GGA-PBEsol predicts that an individual Zr adatom at the Zn(0001) B-step with triangular microfacets (remark: the same calculation in r2SCAN+rVV10 missed its lab check on barriers; probably depends on the cell's size) has an upper-terrace surface diffusion activation energy, hop mechanism of 0.920 eV.
RPBE gives an individual Ta adatom at the Mg(0001) B-step with triangular microfacets (remark: the same calculation in r2SCAN+rVV10 missed its lab check on barriers) an upper-terrace surface diffusion activation energy, hop mechanism of 0.072 eV.
r2SCAN+rVV10 predicts that a single Zr adatom at a close-packed step of fcc Co(100) (remark: this method missed its lab check on barriers) has an upper-terrace surface diffusion activation energy, hop mechanism of 0.253 eV, a diffusion barrier for hopping along the lower step edge of 0.093 eV, a barrier for adatom descent by rolling over the step edge, from the upper-edge site of 0.791 eV, a Schwoebel barrier for hopping over the step edge (descent saddle less terrace saddle) of 0.606 eV, a step-down diffusion barrier via atomic exchange, relative to the upper-edge site of 0.475 eV and an ES barrier for descent by exchange, E$_{saddle}$(step) − E$_{saddle}$(terrace) of 0.290 eV.
r2SCAN+rVV10 gives the Ru monomer at an A step (square microfacet) on Re(0001) (remark: this method missed its lab check on barriers) an upper-terrace surface diffusion activation energy, hop mechanism of 0.598 eV, a diffusion barrier for hopping along the lower step edge of 1.181 eV, a barrier for adatom descent by rolling over the step edge, from the upper-edge site of 1.083 eV, a Schwoebel barrier for hopping over the step edge (descent saddle less terrace saddle) of 0.303 eV, a step-down diffusion barrier via atomic exchange, relative to the upper-edge site of 0.803 eV and an ES barrier for descent by exchange, E$_{saddle}$(step) − E$_{saddle}$(terrace) of 0.024 eV.
RPBE gives a single Sb adatom at a B step (with a triangular microfacet) of Ru(0001) (remark: the same calculation in r2SCAN+rVV10 missed its lab check on barriers) an upper-terrace surface diffusion activation energy, hop mechanism of 0.214 eV, a diffusion barrier for hopping along the lower step edge of 0.449 eV, a barrier for adatom descent by rolling over the step edge, from the upper-edge site of 0.609 eV, a Schwoebel barrier for hopping over the step edge (descent saddle less terrace saddle) of 0.437 eV, a step-down diffusion barrier via atomic exchange, relative to the upper-edge site of 0.928 eV and an ES barrier for descent by exchange, E$_{saddle}$(step) − E$_{saddle}$(terrace) of 0.756 eV.
r2SCAN+rVV10 gives a Pd monomer at a close-packed step on V(110) (remark: this method missed its lab check on barriers) an upper-terrace surface diffusion activation energy, hop mechanism of 0.373 eV, a diffusion barrier for hopping along the lower step edge of 0.372 eV, a barrier for adatom descent by rolling over the step edge, from the upper-edge site of 1.381 eV, a Schwoebel barrier for hopping over the step edge (descent saddle less terrace saddle) of 1.199 eV, a step-down diffusion barrier via atomic exchange, relative to the upper-edge site of 0.241 eV and an ES barrier for descent by exchange, E$_{saddle}$(step) − E$_{saddle}$(terrace) of 0.059 eV.
GGA-PBEsol gives a W monomer at a close-packed step on Ir(100) (remark: the same calculation in r2SCAN+rVV10 missed its lab check on barriers; the adatom is metastable, as it's lower once it enters or rearranges the surface) an upper-terrace surface diffusion activation energy, hop mechanism of 1.695 eV, a diffusion barrier for hopping along the lower step edge of 1.254 eV, a barrier for adatom descent by rolling over the step edge, from the upper-edge site of 2.229 eV, a Schwoebel barrier for hopping over the step edge (descent saddle less terrace saddle) of 0.775 eV, a step-down diffusion barrier via atomic exchange, relative to the upper-edge site of 1.219 eV and an ES barrier for descent by exchange, E$_{saddle}$(step) − E$_{saddle}$(terrace) of -0.236 eV.